Q: What does r²SCAN+rVV10 give for TiCu₃P₂ in No. 10?
A: The heat of formation is -0.48 eV per atom.

Q: What does r²SCAN+U give for Ni₂WO₆ in No. 15 (remark: the magnetic order is undecided)?
A: The net magnetization is 0.00 μB/atom.

Q: What does r²SCAN+rVV10 give for Sc₄As₃ in No. 139 (remark: the magnetic order is undecided)?
A: The largest atomic magnetic moment is 0.43 μ_B, the spontaneous magnetization is 0.07 T, the magnitude of the spin polarization at the Fermi level is 5 % and the energy change from FM to the most stable non-FM ordering is 0.0 meV per magnetic atom.

Task: estimate the r²SCAN+U+rVV10 result for CrVF8 in P2.
Answer: heat of formation -2.87 eV per atom